Relaxed structures from a DFT study of ZrCl4 adsorbed on bare Ru(10-10)

They can include metastable forms and reference structures, such as a clean host or a free molecule. Learned potentials proposed many of the starting structures, and made any amorphous part.

A slab (Cl4Ru64Zr), relaxed in r2SCAN+rVV10 with the first 32 atoms held:
69
Lattice="10.788 0 0 -5.394 8.5036 0 0 0 29" pbc="T T F"
Ru 0 1.063 5
Ru 2.697 1.063 5
Ru 5.394 1.063 5
Ru 8.091 1.063 5
Ru -2.697 5.315 5
Ru 0 5.315 5
Ru 2.697 5.315 5
Ru 5.394 5.315 5
Ru -1.349 3.189 5.779
Ru 1.349 3.189 5.779
Ru 4.045 3.189 5.779
Ru 6.743 3.189 5.779
Ru -4.045 7.441 5.779
Ru -1.349 7.441 5.779
Ru 1.349 7.441 5.779
Ru 4.045 7.441 5.779
Ru 1.349 1.063 7.336
Ru 4.045 1.063 7.336
Ru 6.743 1.063 7.336
Ru 9.44 1.063 7.336
Ru -1.349 5.315 7.336
Ru 1.349 5.315 7.336
Ru 4.045 5.315 7.336
Ru 6.743 5.315 7.336
Ru 0 3.189 8.114
Ru 2.697 3.189 8.114
Ru 5.394 3.189 8.114
Ru 8.091 3.189 8.114
Ru -2.697 7.441 8.114
Ru 0 7.441 8.114
Ru 2.697 7.441 8.114
Ru 5.394 7.441 8.114
Ru 0 1.065 9.709
Ru 2.697 1.066 9.71
Ru 5.394 1.061 9.709
Ru 8.091 1.06 9.709
Ru -2.698 5.315 9.716
Ru -0.009 5.315 9.68
Ru 2.708 5.315 9.678
Ru 5.395 5.315 9.718
Ru -1.343 3.188 10.482
Ru 1.348 3.199 10.477
Ru 4.041 3.188 10.482
Ru 6.743 3.179 10.499
Ru -1.343 7.442 10.482
Ru 1.348 7.43 10.477
Ru 4.041 7.442 10.482
Ru -4.045 7.451 10.499
Ru 1.355 5.315 11.944
Ru 6.74 1.024 12.015
Ru 1.346 1.102 12.016
Ru 4.046 1.066 12.013
Ru 9.441 1.061 12.013
Ru -1.362 5.315 11.992
Ru 4.06 5.315 11.992
Ru 6.744 5.315 12.014
Ru 5.401 3.186 12.687
Ru 8.085 3.183 12.686
Ru -2.703 7.446 12.686
Ru 5.401 7.444 12.687
Ru -0.03 3.19 12.76
Ru 2.725 3.18 12.762
Ru -0.03 7.441 12.761
Ru 2.724 7.451 12.762
Zr 1.305 5.322 14.51
Cl -0.421 3.548 15.122
Cl 3.066 3.572 15.12
Cl -0.421 7.096 15.124
Cl 3.067 7.071 15.121

A slab (Cl4Ru64Zr), relaxed in r2SCAN+rVV10 with the first 32 atoms held:
69
Lattice="10.788 0 0 -5.394 8.5036 0 0 0 29" pbc="T T F"
Ru 0 1.063 5
Ru 2.697 1.063 5
Ru 5.394 1.063 5
Ru 8.091 1.063 5
Ru -2.697 5.315 5
Ru 0 5.315 5
Ru 2.697 5.315 5
Ru 5.394 5.315 5
Ru -1.349 3.189 5.779
Ru 1.349 3.189 5.779
Ru 4.045 3.189 5.779
Ru 6.743 3.189 5.779
Ru -4.045 7.441 5.779
Ru -1.349 7.441 5.779
Ru 1.349 7.441 5.779
Ru 4.045 7.441 5.779
Ru 1.349 1.063 7.336
Ru 4.045 1.063 7.336
Ru 6.743 1.063 7.336
Ru 9.44 1.063 7.336
Ru -1.349 5.315 7.336
Ru 1.349 5.315 7.336
Ru 4.045 5.315 7.336
Ru 6.743 5.315 7.336
Ru 0 3.189 8.114
Ru 2.697 3.189 8.114
Ru 5.394 3.189 8.114
Ru 8.091 3.189 8.114
Ru -2.697 7.441 8.114
Ru 0 7.441 8.114
Ru 2.697 7.441 8.114
Ru 5.394 7.441 8.114
Ru 0.001 1.061 9.709
Ru 2.697 1.066 9.709
Ru 5.394 1.065 9.709
Ru 8.091 1.06 9.709
Ru -2.696 5.315 9.716
Ru -0.001 5.315 9.718
Ru 2.686 5.315 9.678
Ru 5.403 5.315 9.68
Ru -1.349 3.179 10.499
Ru 1.353 3.189 10.482
Ru 4.046 3.199 10.477
Ru 6.737 3.188 10.482
Ru -4.051 7.442 10.482
Ru 1.353 7.441 10.482
Ru 4.046 7.43 10.477
Ru -1.349 7.451 10.499
Ru 4.041 5.315 11.944
Ru 9.441 1.024 12.015
Ru 1.349 1.066 12.013
Ru 4.047 1.102 12.016
Ru 6.742 1.061 12.013
Ru -1.35 5.315 12.015
Ru 1.334 5.315 11.992
Ru 6.756 5.315 11.992
Ru -0.007 3.185 12.687
Ru 8.097 3.184 12.686
Ru -2.691 7.445 12.686
Ru -0.007 7.444 12.687
Ru 2.67 3.181 12.763
Ru 5.424 3.189 12.76
Ru 5.424 7.442 12.76
Ru 2.67 7.451 12.763
Zr 4.091 5.318 14.511
Cl 5.822 3.545 15.119
Cl 2.335 3.565 15.124
Cl 2.331 7.068 15.124
Cl 5.819 7.091 15.121

A slab (Cl4Ru64Zr), relaxed in rev-vdW-DF2 with the first 32 atoms held:
69
Lattice="10.8452 0 0 -5.4226 8.5487 0 0 0 29.1537" pbc="T T F"
Ru 0 1.069 5.027
Ru 2.711 1.069 5.027
Ru 5.423 1.069 5.027
Ru 8.134 1.069 5.027
Ru -2.711 5.343 5.027
Ru 0 5.343 5.027
Ru 2.711 5.343 5.027
Ru 5.423 5.343 5.027
Ru -1.356 3.206 5.81
Ru 1.356 3.206 5.81
Ru 4.066 3.206 5.81
Ru 6.779 3.206 5.81
Ru -4.066 7.48 5.81
Ru -1.356 7.48 5.81
Ru 1.356 7.48 5.81
Ru 4.066 7.48 5.81
Ru 1.356 1.069 7.375
Ru 4.066 1.069 7.375
Ru 6.779 1.069 7.375
Ru 9.49 1.069 7.375
Ru -1.356 5.343 7.375
Ru 1.356 5.343 7.375
Ru 4.066 5.343 7.375
Ru 6.779 5.343 7.375
Ru 0 3.206 8.157
Ru 2.711 3.206 8.157
Ru 5.423 3.206 8.157
Ru 8.134 3.206 8.157
Ru -2.711 7.48 8.157
Ru 0 7.48 8.157
Ru 2.711 7.48 8.157
Ru 5.423 7.48 8.157
Ru 5.413 1.069 9.726
Ru 8.143 1.069 9.727
Ru 0.001 1.069 9.762
Ru 2.711 1.069 9.763
Ru -2.711 5.342 9.756
Ru -0.001 5.345 9.756
Ru 2.712 5.345 9.756
Ru 5.422 5.341 9.755
Ru -1.362 3.207 10.534
Ru 1.355 3.215 10.548
Ru 4.073 3.207 10.533
Ru 6.778 3.197 10.53
Ru -4.067 7.471 10.548
Ru -1.349 7.479 10.533
Ru 1.356 7.489 10.53
Ru 4.061 7.479 10.534
Ru 6.777 1.069 11.999
Ru 1.355 1.069 12.072
Ru 4.052 1.069 12.052
Ru 9.503 1.069 12.052
Ru -1.355 5.344 12.072
Ru 4.067 5.342 12.072
Ru 6.779 5.306 12.075
Ru 1.356 5.38 12.075
Ru 0.009 3.211 12.752
Ru 2.702 3.211 12.752
Ru 5.396 3.207 12.828
Ru 8.161 3.205 12.826
Ru -2.721 7.475 12.752
Ru -0.026 7.479 12.828
Ru 2.738 7.482 12.826
Ru 5.432 7.476 12.752
Zr 6.796 1.069 14.578
Cl 5.049 2.83 15.194
Cl 8.532 2.839 15.192
Cl 3.109 7.847 15.193
Cl -0.374 7.856 15.194

A slab (Cl4Ru64Zr), relaxed in vdW-DF2 with the first 32 atoms held:
69
Lattice="11.1785 0 0 -5.5893 8.8114 0 0 0 30.0498" pbc="T T F"
Ru 0 1.101 5.181
Ru 2.795 1.101 5.181
Ru 5.589 1.101 5.181
Ru 8.384 1.101 5.181
Ru -2.795 5.507 5.181
Ru 0 5.507 5.181
Ru 2.795 5.507 5.181
Ru 5.589 5.507 5.181
Ru -1.398 3.304 5.988
Ru 1.398 3.304 5.988
Ru 4.191 3.304 5.988
Ru 6.987 3.304 5.988
Ru -4.191 7.71 5.988
Ru -1.398 7.71 5.988
Ru 1.398 7.71 5.988
Ru 4.191 7.71 5.988
Ru 1.398 1.101 7.602
Ru 4.191 1.101 7.602
Ru 6.987 1.101 7.602
Ru 9.782 1.101 7.602
Ru -1.398 5.507 7.602
Ru 1.398 5.507 7.602
Ru 4.191 5.507 7.602
Ru 6.987 5.507 7.602
Ru 0 3.304 8.408
Ru 2.795 3.304 8.408
Ru 5.589 3.304 8.408
Ru 8.384 3.304 8.408
Ru -2.795 7.71 8.408
Ru 0 7.71 8.408
Ru 2.795 7.71 8.408
Ru 5.589 7.71 8.408
Ru 5.583 1.102 10.031
Ru 8.391 1.102 10.031
Ru -0.001 1.102 10.062
Ru 2.796 1.102 10.061
Ru -2.795 5.503 10.056
Ru 0 5.511 10.056
Ru 2.794 5.511 10.056
Ru 5.59 5.504 10.056
Ru -1.405 3.306 10.854
Ru 1.397 3.315 10.867
Ru 4.199 3.307 10.854
Ru 6.986 3.287 10.87
Ru -4.192 7.7 10.867
Ru -1.39 7.708 10.854
Ru 1.397 7.727 10.871
Ru 4.184 7.708 10.854
Ru 1.399 1.102 12.446
Ru 4.173 1.102 12.421
Ru 6.988 1.102 12.417
Ru 9.802 1.102 12.421
Ru -1.398 5.506 12.447
Ru 4.191 5.508 12.447
Ru 1.397 5.549 12.451
Ru 6.986 5.466 12.451
Ru 0.019 3.312 13.135
Ru 2.776 3.311 13.134
Ru -2.814 7.704 13.134
Ru 5.609 7.703 13.135
Ru 5.552 3.313 13.221
Ru 8.423 3.314 13.223
Ru -0.037 7.702 13.221
Ru 2.834 7.7 13.224
Zr 6.991 1.101 15.072
Cl 5.239 2.897 15.702
Cl 8.746 2.894 15.702
Cl -0.351 8.118 15.702
Cl 3.156 8.121 15.702
